First-principles data

Task: estimate the harmonic transition-state theory on rev-vdW-DF2 result for the reaction CH3C(O)O* → CH2C(O)O* + H* on Rh(111) (remark: this method missed its lab check on barriers).
Answer: log₁₀ of the forward rate constant kf (s⁻¹) at 200 °C 3.1, log₁₀ of the forward rate constant kf (s⁻¹) at 300 °C 4.8, log₁₀ of the forward rate constant kf (s⁻¹) at 400 °C 5.9 and log10 of the reverse rate constant in s⁻¹ at 300 °C, per site at unit coverages 8.0

Q: What does harmonic transition-state theory on optB88-vdW//rev-vdW-DF2 give for the surface reaction CH3C(O)2CHC(CH3)O_ads → CH3C(CH)O_ads + CH3C(O)O_ads over Ru(0001) (remark: the same calculation in rev-vdW-DF2 missed its lab check on barriers)?
A: The log₁₀ of the forward rate constant kf (s⁻¹) at 200 °C is 10.6, the log₁₀ of the forward rate constant kf (s⁻¹) at 300 °C is 11.2, the log₁₀ of the forward rate constant kf (s⁻¹) at 400 °C is 11.6 and the log10 of the reverse rate constant in s⁻¹ at 300 °C, per site at unit coverages is -1.7.

Q: What does harmonic transition-state theory on optB88-vdW//rev-vdW-DF2 give for the reaction cyclo[CCH(O)CHCHCHCH]* → cyclo[CCH(O)CCHCHCH]* + H* on Mo(111) (remark: the same calculation in rev-vdW-DF2 missed its lab check on barriers)?
A: The log₁₀ of the forward rate constant kf (s⁻¹) at 200 °C is 5.4, the log₁₀ of the forward rate constant kf (s⁻¹) at 300 °C is 6.9, the log₁₀ of the forward rate constant kf (s⁻¹) at 400 °C is 7.8 and the log10 of the reverse rate constant in s⁻¹ at 300 °C, per site at unit coverages is 4.2.

Task: estimate the harmonic transition-state theory on r²SCAN+rVV10//rev-vdW-DF2 result for ZnBr* + H* → Zn* + HBr* on the W(110) surface (remark: the same calculation in rev-vdW-DF2 missed its lab check on barriers; a lower path, on which other bonds change too, may exist; no saddle, and the path may rise further).
Answer: 200 °C forward rate constant per site at unit coverages, log10(k/s⁻¹) -10.4, 300 °C forward rate constant per site at unit coverages, log10(k/s⁻¹) -6.0, 400 °C forward rate constant per site at unit coverages, log10(k/s⁻¹) -3.0 and log10 of the reverse rate constant in s⁻¹ at 300 °C, per site at unit coverages 12.3

Q: What does harmonic transition-state theory on r²SCAN+rVV10//rev-vdW-DF2 give for the formation of MoON* and H* from Mo(OH)N* on the Mo/N-terminated β-Mo2N(001) slab (remark: the same calculation in rev-vdW-DF2 missed its lab check on barriers)?
A: The log₁₀ of the forward rate constant kf (s⁻¹) at 200 °C is 0.5, the log₁₀ of the forward rate constant kf (s⁻¹) at 300 °C is 2.7, the log₁₀ of the forward rate constant kf (s⁻¹) at 400 °C is 4.2 and the log10 of the reverse rate constant in s⁻¹ at 300 °C, per site at unit coverages is 0.3.

Task: estimate the harmonic transition-state theory on optB88-vdW//rev-vdW-DF2 result for O2* → 2 O* on O-precovered Ir(111) (5.8 O/nm²) (1.03 nm² of surface per periodic cell) (remark: the same calculation in rev-vdW-DF2 missed its lab check on clean surfaces' barriers).
Answer: log₁₀ of the forward rate constant kf (s⁻¹) at 200 °C 11.2, log₁₀ of the forward rate constant kf (s⁻¹) at 300 °C 11.5, log₁₀ of the forward rate constant kf (s⁻¹) at 400 °C 11.7 and log10 of the reverse rate constant in s⁻¹ at 300 °C, per site at unit coverages -3.7

Task: estimate the harmonic transition-state theory on r²SCAN+rVV10//rev-vdW-DF2 result for the reaction NH* + O* → OH* + N* on Mo/Si-terminated tetragonal MoSi2(110) (remark: the same calculation in rev-vdW-DF2 missed its lab check on barriers).
Answer: 200 °C forward rate constant per site at unit coverages, log10(k/s⁻¹) 0.9, 300 °C forward rate constant per site at unit coverages, log10(k/s⁻¹) 2.9, 400 °C forward rate constant per site at unit coverages, log10(k/s⁻¹) 4.4 and log10 of the reverse rate constant in s⁻¹ at 300 °C, per site at unit coverages 7.3

Q: What does harmonic transition-state theory on optB88-vdW//rev-vdW-DF2 give for the conversion of adsorbed IrCl(CO)3 and adsorbed AlH2 into adsorbed Ir(CO)3 and adsorbed AlH2Cl on Al/Ir-terminated IrAl(110) (remark: the same calculation in rev-vdW-DF2 missed its lab check on barriers; a bond is so stretched that an adsorbate may be little more than its pieces; the barrier may be far too high, as the path may not begin at the reactant's lowest pose; only an estimate, as no saddle converged)?
A: The 200 °C forward rate constant per site at unit coverages, log10(k/s⁻¹) is 5.0, the 300 °C forward rate constant per site at unit coverages, log10(k/s⁻¹) is 6.4, the 400 °C forward rate constant per site at unit coverages, log10(k/s⁻¹) is 7.4 and the log10 of the reverse rate constant in s⁻¹ at 300 °C, per site at unit coverages is -6.7.